DFT results

We ran PBE on InGaO$_3$ (indium gallium oxide) (R-3) and found that its ΔE$_f$ is -1.65 eV/atom.

We ran r2SCAN on NaLiNb2O6 (Cmmm) (remark: doubtful: it includes the strain energy of another functional's geometry) and found that its ΔE$_f$ is -2.76 eV/atom.